formula  space group  theory  heat of formation [eV per atom]
monoclinic niobium(IV) telluride  C2/m, monoclinic  optB86b-vdW  -0.46